DFT results

Task: estimate the r2SCAN meta-GGA result for La2Cr4SiGe3C2 [I4mm].
Answer: density 6.713 g/cm³, mean distance to the nearest neighbour 2.335 Å, lattice constant a 5.723 Å, lattice constant c 11.42 Å, mean distance from Si to its 14 nearest neighbours 2.951 Å and mean distance from Ge to its 14 nearest neighbours 2.973 Å